{"formula": "PdGa2F8", "sg": "C2/m", "case": "at 1 GPa", "xc": "SCAN0", "computed band gap [eV]": 4.0}
{"formula": "MgCd2Hg2S5", "sg": "R3m", "case": "at 4 GPa", "xc": "TASK", "computed band gap [eV]": 1.6}
{"formula": "CsKOsO4", "sg": "I-4", "case": "keeping the CsRbOsO4 lattice", "xc": "HSE06", "computed band gap [eV]": 2.4}
{"formula": "TiVMo2N2", "sg": "Amm2", "xc": "HISS", "computed band gap [eV]": 0.0}